DFT results

compound, symmetry, system, method, result
NiCoCrO₄, P4₁, -, r2SCAN+U, effective mass of holes in the a–b plane 7.3 m0; hole mass parallel to the c-axis 4.8 m0
C₂H₅ClN₆PbS, P2₁/c, -, r2SCAN+rVV10, CBM effective mass 3.50 m0
Cu₃(OH)₂F₄, P2₁/c, -, r2SCAN, C44 38.0 GPa; C55 31.9 GPa; C66 28.7 GPa; C15 -14.0 GPa; C25 -4.0 GPa; C35 -3.4 GPa
Cs2RbNdF6, P21/c, -, r2SCAN, electron effective mass m_n* (density of states) 0.50 m0; effective DOS N_c (T = 300 K) 8.8e+18 per cm³; energy distance from the lowest conduction band to the next 1.20 eV; hole effective mass m_h* 9.6 m0; hole density-of-states effective mass 29 m0; valence band effective density of states N_v at 300 K 3.9e+21 per cm³
MgNiRh₄Al₂, P4/mmm, -, r2SCAN + spin-orbit coupling, MAE per unit volume -0.19 MJ/m³; magnetocrystalline energy -0.12 meV per magnetic atom; spin-only magnetisation 0.25 T
Ca₃SnTe₄, Cmmm, 119Sn Mössbauer spectrum, r2SCAN+rVV10, chemical isomer shift of tin relative to SnO₂ or CaSnO₃ 3.84 mm/s; Sn quadrupole splitting 0.07 mm/s; electric field gradient (EFG) V_zz at tin nuclei -0.85 ×10²¹ V/m²; tin electric field gradient (EFG) asymmetry parameter 0.41
K₂LiMoCl₆, R3̄m, -, HSE06, theoretical minimum direct band gap 3.56 eV
ScMgRu₄Ga₂, P4/mmm, -, r2SCAN, Mg quadrupolar coupling magnitude 2.14 MHz; highest pure quadrupole resonance frequency of magnesium 0.643 MHz; electric field gradient (EFG) V_zz at ruthenium nuclei -2.05 ×10²¹ V/m²; ruthenium electric field gradient (EFG) asymmetry parameter 0.58; Ru quadrupolar coupling magnitude 22.8 MHz; highest pure quadrupole resonance frequency of ruthenium 6.47 MHz
C₆O₃N₆, P2₁, -, r2SCAN+rVV10, ΔH_f 0.3 eV/atom
La₆AsP₄, Cmcm, -, r2SCAN+rVV10, G 33.2 GPa; Young's modulus E 85.2 GPa; Poisson ratio 0.28; density ρ 5.39 g/cm^3; bulk modulus under hydrostatic loading 65.4 GPa; universal elastic anisotropy (A_U) 0.40
Hf4Pd15Au, P4/mmm, -, r2SCAN, theoretical bandgap energy 0.0 eV
LaIn₂S₄, Cmcm, -, r2SCAN, NN In–S separation 2.61 Å; NN La–S separation 2.89 Å